First-principles data

- MgCd2Te3 (P3m1), (11-20) surface, 4.7 Å film: DFT (LDA) electron affinity (EA) 3.48 eV